Computed values

1. OH on θ = 0.5 ML O (threefold hollows, 2×1) on W(110), intact molecule, surface coverage 0.88 nm^-2: rev-vdW-DF2 shortest O_ads–W_surf bond distance 2.11 angstrom
2. CHCHC(CHC)CHC* → CCHCCHC* + C₂H₂* on Ni(111): RPBE//rev-vdW-DF2 (remark: not checked against measurements) ΔE of reaction with adsorbates at infinite separation -0.09 eV
3. Hf₀.₅Zr₀.₅O₂ with the monoclinic P21/c structure, N incorporated on 6.25% of anion sites, O-site vacancies (3.12%) providing charge compensation, fully relaxed Hf₁₆Zr₁₆O₅₈N₄ supercell, one special quasi-random structure: r2SCAN+rVV10 mass density 7.882 g/cm3, effective frequency of the polar phonons 354 1/cm
4. Si, Geᵢ, spin magnetic moments of 1 and 0 μB in charge states +1 and 0, respectively, metastable in charge state 0: HSE06 (remark: one charge is never the lowest (negative U)) mass-weighted lattice relaxation ΔQ between the +1 and 0 charge states 5.05 amu^½ Å, largest atomic displacement between the +1 and 0 charge states 0.57 angstrom
5. antiparallel bilayer of PtSe2 on SnS2 midway between AbC AcB and AbC BaC stacking, site order bottom to top, uppercase = anion, coherently strained layers: HSE06-D3(BJ) on r2SCAN+rVV10 geometries (remark: not checked against measurements; sensitive to the layer spacing, which this method didn't relax) E − E(AbC AcB) 32.66 meV per unit cell
6. Ru (P6₃/mmc), Sn replacing Ru at the I_1 fault, (0001) plane,: r²SCAN (remark: this method missed its lab check; the reference site may not be converged) change in fault energy per 1% of sites, estimated for a dilute random solid solution -23.6 mJ/m²
7. amorphous Si3N4 with 4.3 NH2 and 4.3 NH per nm², methoxytrimethylsilane adsorbed, 1.16 nm² cell, gas at 10 Pa: transition-state theory on optB88-vdW//r2SCAN+rVV10 (remark: not checked against measurements; one patch of a glass that a learned potential made; the slab has a lower form) log10 of the equilibrium site occupancy (fraction of sites) by the intact molecule at 250 °C, neglecting reactions -6.1
8. Si0.5Ge0.5(100)-(2×1), with one H on each dimer atom, then modified (added HF: 2.4 per nm²), recoil ejection of GeH2 from the surface, kick along the outward normal to the group GeH2 as a whole, which has 1 Ge-Si and 1 Ge-Ge bonds to the surface and whose Ge lies 2.98 Å below the highest atom, 1.22 nm² cell at 0 K, one trajectory after a recoil of 5.64 eV: r2SCAN molecular dynamics Δr_max of the slab atoms as the ejected GeH₂ comes clear 0.52 angstrom
9. Pb₅Rh₄ (Fmmm), r2SCAN-relaxed structure, a < b < c: PBEsol + Boltzmann transport with a constant relaxation time (remark: the same calculation in r2SCAN missed its lab check on Hall coefficients for a constant mean free path; a component's sign depends on the scattering that is assumed) ordinary low-field Hall coefficient R_H for B ∥ a at 295 K (negative for electrons) -1.16 ×10⁻¹⁰ m³/C, ordinary Hall effect (OHE) coefficient in a weak b-axis magnetic field at 295 K (negative for electrons) 3.15 ×10⁻¹⁰ m³/C, ordinary part of the weak-field Hall coefficient at 295 K for H//c (R_H < 0 if electron-like) 3.13 ×10⁻¹⁰ m³/C, direction-averaged initial slope dρ_H/dB of the ordinary Hall resistivity at 295 K (negative if electron-like) 1.71 ×10⁻¹⁰ m³/C
10. Ti (P6₃/mmc), coherent twin boundary with (101̄2) as the twin plane: RPBE on r2SCAN geometries (remark: not checked against measurements) fault energy per unit area 331 mJ/m²
11. HfO₂ glass, one Ar atom, at one supercell's bottleneck, ringed by 5 Hf and 5 O atoms and centred 1.35 Å from the nearest atom of the empty host, with a closest Ar–O contact of 2.39 Å: PBE0-D3(BJ) on r2SCAN+rVV10 geometries (remark: not checked against measurements; a learned potential made the glass; bonds of the glass change; a lower path may be missing) permeation barrier (highest point on the lowest-barrier path through the glass, relative to the free gas) 6.90 eV, E_a for diffusion (highest transition state on the easiest route through the glass vs. the most stable site) 5.21 eV
12. surface decomposition of CH₂OH* to HCHO* + H* on the Al termination of Al₃Ta(110): r2SCAN+rVV10//rev-vdW-DF2 (remark: the same calculation in rev-vdW-DF2 missed its lab check) activation barrier relative to the adsorbed reactant 0.68 eV
13. melt-quenched amorphous InGaZnO₄ (quench rate 270 K/ps), In atom (bonded to 5 O; to 6 O without the defect; 2.26 Å from the defect) at an O vacancy (charge 0; the missing O was bonded to 2 In, 1 Ga and 1 Zn; nearest metals Ga at 1.6 Å, In at 1.9 Å, Zn at 2.0 Å, In at 2.3 Å and In at 3.6 Å): LAK on r2SCAN geometries (remark: such values missed their lab check, which had only other elements; a learned potential made the glass) ¹¹⁵In NMR quadrupolar coupling parameter C_Q 217 MHz
14. amorphous SiO₂ with a surface F coverage of 4.1 nm⁻², etch step (*O)SiF3 + COF2(g) → *OCOF + SiF4(g) (COF2 breaking the last Si-O back bond; once the site has reacted with 1 HF), scission of the 1.61 Å bond at the Si with starting bonds Si-F 1.56, 1.57, 1.57 Å and Si-O 1.61 Å, in-plane cell area 1.45 nm²: HSE06-D3(BJ)//r2SCAN+rVV10 (remark: r2SCAN+rVV10 missed its lab check on barriers; one patch of a glass that a learned potential made; one site of one small amorphous model; the surface is metastable, as it has a lower form) E(TS) − E(adsorbed reactants) 1.44 eV, transition-state energy relative to the separated reactants 1.25 eV, E(TS) − E(adsorbed products) 1.91 eV, overall activation barrier including desorption (largest uphill energy difference from any state to a later one) 1.44 eV
15. In-Ga-Zn oxide (amorphous, 2:1:2 metal atomic ratio), O atom (bonded to 3 In; 3.94 Å from the defect) at interstitial H (charge +1; as a hydroxyl; nearest metals Ga at 2.4 Å, In at 2.4 Å, In at 2.7 Å, Zn at 2.8 Å and Zn at 3.0 Å): r²SCAN (remark: not checked against measurements; a learned potential made the glass; without the cell's charged background, about 0.2 eV higher per unit of positive charge; with the core hole its sign may differ) ΔE_B(O 1s, initial state) with respect to the pristine-film O average -0.26 eV, O 1s binding energy shift in the initial-state approximation, relative to the same atom without the defect 0.12 eV
16. indium gallium oxide (amorphous, 1 In per 2 Ga), O atom (bonded to 3 Ga; to 1 In and 2 Ga without the defect; 2.37 Å from the defect) at an O vacancy holding two H (charge 0; as two H on metals; the missing O was bonded to 4 Ga; nearest metals Ga at 1.6 Å, Ga at 2.1 Å, Ga at 2.3 Å, Ga at 2.3 Å and Ga at 3.2 Å): LAK on r2SCAN geometries (remark: such values missed their lab check; a learned potential made the glass) ¹⁷O quadrupolar coupling constant C_Q -3.36 MHz
17. gas-phase reaction AlClF2 → AlClF + F: a collision-limit estimate on ωB97M-V//PBE0-D3(BJ) with Lindemann falloff (remark: not checked against measurements) log₁₀ k_ub (s⁻¹), upper bound at T = 300 °C and p(N₂) = 100 Pa -44.2
18. the gas-phase reaction Se(SiH3)2 → Se(SiH3) + SiH3: ωB97M(2)//PBE0-D3(BJ) DH_298 (bond dissociation enthalpy) 324.7 kJ mol⁻¹
19. pristine C54 TiSi₂(001), O atom (in OH; bonded to H, and to Ti of the surface; accepting an H bond from O) of reacted H2O2 (split into OH (on Ti) and OH (on Si and Ti)), adsorption density 0.64 nm⁻²: r2SCAN ΔSCF on r2SCAN+rVV10 geometries (remark: not checked against measurements; the thin slab distorts; the surface is metastable, as it has a lower form; other products may be lower) O 1s core-electron binding energy shift (ΔCEBE) relative to O bonded to H and O in the free H₂O₂ molecule, corrected by adding the adsorbate-free surface's work function -5.76 eV, initial-state part of the O 1s shift (relative to O bonded to H and O in gaseous H2O2, after adding the adsorbate-free surface's work function) -1.95 eV, final-state (screening) part of the O 1s shift (relative to O bonded to H and O in gaseous H2O2, after adding the adsorbate-free surface's work function) -3.81 eV
20. monoclinic ZrO₂, Se_O, Wyckoff position 4e, coordinated by 3 Zr and 1 O at an average distance of 2.21 Å: r2SCAN with HSE06 band edges zero-phonon line (ZPL) for electron capture at q = +2 2.69 eV, Franck–Condon shift for electron capture at charge +2 2.10 eV
21. In_B–H_ad complex in free-standing monolayer h-BN: HSE06 (remark: such sites, shapes and spins missed their lab check) net spin polarization N_↑ − N_↓ in the +1 charge state 0.0 Bohr magnetons, shortest In–N bond length, charge state +1 1.97 angstrom, net atomic charge of In from Bader analysis, charge state +1 1.61 e, shortest H–N bond length, charge state +1 1.02 angstrom, net atomic charge of H from Bader analysis, charge state +1 0.42 e, net spin polarization N_↑ − N_↓ in the 0 charge state 1 Bohr magnetons
22. polar orthorhombic (Pca21) Hf₀.₅Zr₀.₅O₂ with Ge on 6.25% of the cation sites, film orientation (111), biaxial strain -2%, one Hf₁₅Zr₁₅Ge₂O₆₄ SQS, switching path: uniform, via tetragonal: r2SCAN+rVV10 (remark: not checked against measurements; the path passes a structure below both polar states; the tetragonal structure is distorted) energy barrier for polarization reversal 18.1 meV per formula unit
23. reaction of the GaN model cluster Ga(OH)₂(H₂O)-NHGa(OH)₂(H₂O) with HF₂⁻ and NH₄⁺ in water that breaks the Ga–N bond, 3 extra explicit H2O, [preassociated etchant] = 1 M, via initial coordination of the entering group to the metal: ωB97M-V/SMD//B3LYP-D4 (remark: this method missed its lab check; the metal has fewer neighbors than in many solids, so may react far more easily than its film; the metal may hold too few waters; ωB97M-V's barriers on metals are below measured ones; forms with a further bridge, which can be much lower, were left out) gas-phase electronic component of the free-energy barrier at 25 °C 70.9 kJ mol⁻¹, solvation contribution to the Gibbs free energy of activation (implicit solvent, 25 °C) 12.8 kJ mol⁻¹, vibrational zero-point term in the activation Gibbs energy at T = 25 °C -10.6 kJ mol⁻¹, thermal enthalpy component of the free energy barrier at 25 °C 1.8 kJ mol⁻¹, entropy term (-TΔS) of the free energy barrier at 25 °C -6.1 kJ mol⁻¹
24. a-Al₂O₃ slab with 7.2 surface OH per nm², tricarbonyl(trimethylenemethane)ruthenium adsorbed on a full inhibitor layer of acetylacetone (enol) (bound by Hacac + OH* → C5H7O2* + H2O; 3.6 per nm²), supercell area 1.11 nm², p_gas = 10 Pa: transition-state theory on ωB97M-V//r2SCAN+rVV10 (remark: not checked against measurements; one patch of a glass that a learned potential made; the slab has a lower form; with estimated vibrations) log10 of the equilibrium site occupancy (fraction of sites) by the intact molecule at 250 °C, neglecting reactions -8.2
25. atomic Br adsorbed on Mo/N-terminated β-Mo2N(001): RPBE//rev-vdW-DF2 (remark: the same calculation in rev-vdW-DF2 missed its lab check on binding energies) adsorption free energy in the harmonic approximation at 200 °C and 10 Pa -2.33 eV, adsorption free energy in the harmonic approximation at 300 °C and 10 Pa -2.13 eV, adsorption free energy in the harmonic approximation at 400 °C and 10 Pa -1.93 eV
26. wet-etch step in which aqueous OH⁻ breaks the Y-O bond of the Y₂O₃ cluster model Y(OH)F(H₂O)-OY(OH)₂(H₂O), hydrolytic pathway, 1 M etchant, 3 added explicit waters: LC-ωPBE-D3(BJ)/SMD//B3LYP-D4 (remark: this method missed its lab check; includes the metal's uptake of water; the metal may hold too few waters; forms with a further bridge, which can be much lower, were left out) ΔG(separated reactants → reactant complex) at 25 °C -74.9 kJ mol⁻¹, Gibbs free energy of activation for Y–O bond cleavage at 25 °C relative to the separated reactants -36.9 kJ mol⁻¹, product-complex free energy at 25 °C, referenced to the free reactants -41.0 kJ mol⁻¹
27. perovskite SrTiO3 with 5 Zr for Ti in 8 formula units, one quasi-random cell, stress-free, space group P1, pseudocubic axes a ≤ b ≤ c: PBEsol on r2SCAN+rVV10 geometries (remark: not checked against measurements) average strontium Born charge along a 2.49 e, site-averaged b-axis Born effective charge of strontium 2.53 e, average Born effective charge of Sr along the c axis 2.56 e, average titanium Born charge along a 5.98 e, site-averaged b-axis Born effective charge of titanium 5.99 e, average Born effective charge of Ti along the c axis 6.21 e
28. gaseous B(OEt)3, name: triethoxyborane (TEB): ωB97X-D3(BJ) ZPVE 6.000 eV
29. the gas-phase dissociative electron attachment e⁻ + PbH3 → PbH2 + H⁻: ωB97M-V//ωB97X-D3(BJ) (remark: not checked against measurements) thermodynamic threshold energy at 0 K 0.60 eV
30. sinoite (Si₂N₂O), Co_Si, most favourable atomic arrangement for each defect charge: HSE06 (remark: the supercell may bias an open shell's anisotropy; not checked against measurements) minimum principal component of the elastic dipole tensor, charge state -1, Fermi level at the valence band maximum (positive for expansion) 5.6 eV, middle principal elastic dipole moment at charge -1, Fermi level at VBM (sign convention: positive expands the crystal) 10.1 eV, most positive principal value of the elastic dipole tensor for charge state -1, Fermi level pinned at the VBM (positive for an expansive defect) 12.7 eV
31. the reaction Ir(EtCp)(CO)* → Ir(EtCp)* + CO* on Ir(111): RPBE//rev-vdW-DF2 (remark: this method puts whole depositions too far uphill) ΔE of reaction with adsorbates at infinite separation -0.48 eV
32. the reaction SiH4* → SiH3* + H* on Si-terminated NiSi2(111): RPBE//rev-vdW-DF2 activation barrier relative to the adsorbed reactant 0.96 eV, transition-state energy relative to the gas-phase reactant 1.05 eV